{"formula": "Ni3CoFe2(1 0 0) slab", "sg": "Cmmm", "case": "5.2 Å thick film", "xc": "HSE06", "net magnetic moment μ [μ_B/atom]": 1.75}
{"formula": "TaVMo6", "sg": "P4/mmm", "case": "neutral V-on-Mo antisite (site 2 of 3), 32-atom cell, from the pure elements", "xc": "PET-MAD-S 1.6 (machine-learned potential)", "E_f [eV]": -0.06}
{"formula": "Cd6SeTe5", "sg": "P1", "case": "O_{i}⁰, vs. pure elements, 24 atoms/cell", "xc": "HSE06", "E_f [eV]": 0.07}
{"formula": "TaIr", "sg": "P4/mmm", "case": "(110) surface, 10.1 Å film", "xc": "optB86b-vdW", "work function φ [eV]": 4.82}
{"formula": "WC-type TaN", "case": "H_{N}, doped with 25% hydrogen", "xc": "r2SCAN", "remark": "doubtful: the cells may differ in a second way, such as a distortion that only some of them made, so their differences needn't come from the stated change", "mean distance between the dopant and its 6 nearest neighbours [Å]": 2.257}
{"formula": "CaHfO3", "sg": "R-3", "case": "(11-20) surface, 5.5 Å film", "xc": "HSE06", "ionisation energy [eV]": 6.86}
{"formula": "SnMn4O8", "sg": "C2/m", "xc": "TM", "remark": "not the ground state", "maximum local spin moment [μB]": 3.686}
{"formula": "Pt3RuSr2Ge4", "sg": "P-4m2", "case": "Pt_{i}⁰, vs. pure elements, 30 atoms/cell", "xc": "MACE-MPA-0 (machine-learned potential)", "remark": "doubtful", "E_f [eV]": 1.32}
{"formula": "ordered SrPd2Ge1.5Si0.5", "sg": "P-4m2", "case": "Au_{Pd} (site 3 of 3), 1/16 substitution", "xc": "HSEsol", "average DOS within approximately ±0.4 eV of the Fermi level [states/eV per atom]": 0.393}
{"formula": "TiSc4Sb5", "sg": "I4/mmm", "xc": "PBEsol", "C33 [GPa]": 181.7, "C44 [GPa]": 22.93, "ν_VRH": 0.284, "longitudinal acoustic velocity (polycrystalline average) [km s⁻¹]": 4.668, "polycrystalline transverse sound velocity [km s⁻¹]": 2.563, "θD^el [K]": 296.2}
{"formula": "PtCuSb(1 1 0) slab", "sg": "F-43m", "case": "8.6 Å thick film", "xc": "AM05", "remark": "doubtful: it includes the strain energy of another functional's geometry", "E_surf [J/m2]": 1.04}
{"formula": "Al2Ni3Sr", "sg": "P6/mmm", "xc": "r2SCAN", "lattice parameter a [Å]": 5.399, "unit-cell edge length c [Å]": 3.745}